Computed values

aqueous-phase [Fe(NH3)2(OH)(H2O)3]2+, octahedrally coordinated, sextet spin state
functional: B3LYP-D4/C-PCM with no outer waters
Fe-NH3 coordination bond length: 2.129 angstrom
bond distance between iron and the hydroxyl oxygen: 1.837 angstrom
shortest Fe–OH2 bond length: 2.142 angstrom
max. iron–water bond length r(Fe–Ow): 2.180 angstrom

aqueous-phase [Fe(NH3)(H2O)5]2+, high-spin octahedral, S = 2
functional: B3LYP-D4/C-PCM with no outer waters
Fe-NH3 coordination bond length: 2.146 angstrom
shortest Fe–OH2 bond length: 2.165 angstrom
max. iron–water bond length r(Fe–Ow): 2.183 angstrom

aqueous species Fe(NH3)2(H2O)4³⁺, octahedrally coordinated, sextet spin state
functional: B3LYP-D4/C-PCM with no outer waters
Fe-NH3 coordination bond length: 2.099 angstrom
shortest Fe–OH2 bond length: 2.057 angstrom
max. iron–water bond length r(Fe–Ow): 2.077 angstrom

aqueous [Fe(NH3)2(OH)(H2O)2]⁺ ion, trigonal bipyramidal, quintet
functional: B3LYP-D4/C-PCM with no outer waters
Fe-NH3 coordination bond length: 2.145 angstrom
bond distance between iron and the hydroxyl oxygen: 1.923 angstrom
distance between iron and the coordinated water oxygen: 2.266 angstrom